Simulation summary

Task: estimate the r2SCAN meta-GGA result for Al incorporated on the Zn sublattice (Al_Zn) in VNi2Zn in P4/mmm, #123 (1 in 8).
Answer: ΔE_sub -0.69 eV

Q: What does DFT (PBEsol) give for HfRhCuZn in F-43m, #216?
A: The DOS near EF (about ±0.2 eV) is 0.647 states/eV per atom, the Fermi velocity averaged over the Fermi surface is 4.663 10⁵ m/s, the GH is 26.64 GPa, the polycrystalline Young's modulus (Hill) is 75.90 GPa, the elastic stiffness c11 is 180.2 GPa and the elastic stiffness c12 is 162.0 GPa.

Q: What does DFT (PBEsol) give for Fe5As(010) in Cmmm, #65 (11.8 Å film)?
A: The DOS near EF (about ±0.2 eV) is 0.973 states/eV per atom, the spin polarization near the Fermi level is -10.29 % and the largest single-site spin moment (m_max) is 2.622 μ_B.

Q: What does HSE06+D3(BJ) give for In incorporated on the Nb sublattice (InNb) in 2H-niobium disulfide (1 in 8)?
A: The DOS near EF (about ±0.4 eV) is 0.355 states/eV per atom.